First-principles data

When Cu$_{2}$Au$_{4}$Ga in I4/mmm is calculated with r²SCAN, the stiffness matrix element C$_{11}$ is 154 GPa, the stiffness matrix element C$_{12}$ is 129 GPa, the stiffness matrix element C$_{13}$ is 130 GPa, the stiffness matrix element C$_{33}$ is 134 GPa, the stiffness matrix element C$_{44}$ is 56.6 GPa and the stiffness matrix element C$_{66}$ is 43.8 GPa.